At the r2SCAN meta-GGA level, Ga on As's site near the interface of HfO2 on GaAs(110) (1.1 Å into the GaAs from interface 1, the upper (110) face of GaAs against HfO2, at a site bonded to 3 Ga + 1 Hf) (remark: one site in one model; one charge is only metastable; the same calculation in HSE06 missed its lab check) shows a transition level above valence band of GaAs (+2/+1) of -0.59 eV and a transition level above valence band of GaAs (+1/0) of -0.36 eV.